Calculated properties

Within r²SCAN, tetragonal CdClF (No. 129) is found to have an enthalpy of formation of -1.86 eV/atom.
NdPb4Sb4 (P-3m1) was studied in r2SCAN+rVV10, where its enthalpy of formation equals -0.32 eV/atom.
cubic Rb$_{2}$LiAlF$_{6}$ (No. 225) was studied in GGA-PBEsol, where its enthalpy of formation equals -3.19 eV/atom.
orthorhombic CsFeO$_{2}$ (No. 46) was studied in r2SCAN+U+rVV10, where its enthalpy of formation equals -1.79 eV/atom.